4H-SiC, Mo_i defect, net spin 3 μB at charge +3 and 2 μB at charge +2 by DD-r2SCAN (remark: the spin is unsure; such barriers missed their lab check, and real ones can be far lower) -> classical h⁺ capture barrier (CCD curve crossing, q_initial = +2) 0.03 eV, Marcus barrier for valence-band hole capture by the +2 charge state 0.02 eV
wurtzite GaN (space group P6_3mc), Si_N defect, net spin 1 μB at charge +2 and 2 μB at charge +1, in a metastable form at charge +2 by HISS (remark: one charge is never the lowest (negative U); the same atoms are lower as another defect; the carrier changes its orbital on the way; from an extrapolated curve; such barriers missed their lab check, and real ones can be far lower) -> electron capture barrier Eb (classical, CCD, initial charge state q = +2) 1.91 eV, classical h⁺ capture barrier (CCD curve crossing, q_initial = +1) 0.00 eV
indium gallium zinc oxide (InGaZnO4) (space group P2/m), (V_O–Ga_Zn) defect complex, with its cations ordered, on the O site with 2 Ga + 2 Zn neighbours at a mean 1.99 Å, net spin 1 μB at charge +2 and 0 μB at charge +1, in a metastable form at charge +2 by DFT-HSE06 (remark: one charge is never the lowest (negative U); the pair isn't bound at some charges; from an extrapolated curve; such barriers missed their lab check, and real ones can be far lower) -> electron capture barrier Eb (classical, CCD, initial charge state q = +2) 0.02 eV
β-Si3N4 (space group P63/m), Si on N's site, on the N site with 3 Si neighbours at a mean 1.74 Å, net spin 1 μB at charge 0 and 0 μB at charge -1, in a metastable form at charge 0 by DFT-HSE06 (remark: one charge is never the lowest (negative U); from an extrapolated curve; such barriers missed their lab check, and real ones can be far lower) -> classical h⁺ capture barrier (CCD curve crossing, q_initial = -1) 0.79 eV
monoclinic ZrO2 (space group P2_1/c), Al_Zr defect, net spin 2 μB at charge +1 and 1 μB at charge 0 by DD-r2SCAN (remark: the same atoms are lower as another defect; the host also self-traps holes; from an extrapolated curve; such barriers missed their lab check, and real ones can be far lower) -> classical h⁺ capture barrier (CCD curve crossing, q_initial = 0) 0.01 eV, Marcus barrier for valence-band hole capture by the 0 charge state 0.01 eV
m-HfO2, Ta_i defect, net spin 0 μB at charge +5 and 1 μB at charge +4 by DFT-r2SCAN (remark: the same atoms are lower as another defect; an unsure charge correction; the host also self-traps holes; such barriers missed their lab check, and real ones can be far lower) -> classical h⁺ capture barrier (CCD curve crossing, q_initial = +4) 0.12 eV, Marcus barrier for valence-band hole capture by the +4 charge state 0.11 eV
diamond cubic Si (space group Fd-3m), Au on Si's site next to interstitial F, net spin 1 μB at charge +1 and 2 μB at charge 0 by DFT-HSE06 (remark: it has rearranged away from the named sites; the spin is unsure; from an extrapolated curve; such barriers missed their lab check, and real ones can be far lower) -> electron capture barrier Eb (classical, CCD, initial charge state q = +1) 1.78 eV, classical h⁺ capture barrier (CCD curve crossing, q_initial = 0) 0.19 eV
quartz (SiO2) (space group P3_221), Re_Si defect, net spin 1 μB at charge 0 and 2 μB at charge -1, in a metastable form at charge -1 by DFT-r2SCAN (remark: from an extrapolated curve; such barriers missed their lab check, and real ones can be far lower) -> electron capture barrier Eb (classical, CCD, initial charge state q = 0) 0.01 eV
diamond-cubic Ge (space group Fd-3m), interstitial vanadium (V, which isn't a vacancy), net spin 3 μB at charge +2 and 4 μB at charge +1 by DD-r2SCAN (remark: such barriers missed their lab check, and real ones can be far lower) -> classical h⁺ capture barrier (CCD curve crossing, q_initial = +1) 1.39 eV, Marcus barrier for valence-band hole capture by the +1 charge state 1.29 eV
HfZrO4 (space group Pc), Ga on Hf's site, net spin 1 μB at charge -2 and 0 μB at charge -3 by DFT-HSE06 (remark: one charge is never the lowest (negative U); the same atoms are lower as another defect; such barriers missed their lab check, and real ones can be far lower) -> electron capture barrier Eb (classical, CCD, initial charge state q = -2) 0.12 eV, Marcus-theory energy barrier to electron capture, initial charge -2 0.12 eV
β-Ga2O3 (space group C2/m), Fe on Ga's site, on the Ga site with 6 O neighbours at a mean 2.00 Å, net spin 5 μB at charge 0 and 4 μB at charge -1 by DFT-HSE06 (remark: this level is far from its measurements; such barriers missed their lab check, and real ones can be far lower) -> electron capture barrier Eb (classical, CCD, initial charge state q = 0) 0.06 eV, Marcus-theory energy barrier to electron capture, initial charge 0 0.06 eV
zinc-blende Si0.5Ge0.5 (space group F-43m), Rh_Si defect, an ordered alloy, net spin 0 μB at charge +1 and 1 μB at charge 0 by DD-r2SCAN (remark: the same atoms are lower as another defect; from an extrapolated curve; such barriers missed their lab check, and real ones can be far lower) -> electron capture barrier Eb (classical, CCD, initial charge state q = +1) 0.55 eV, classical h⁺ capture barrier (CCD curve crossing, q_initial = 0) 0.29 eV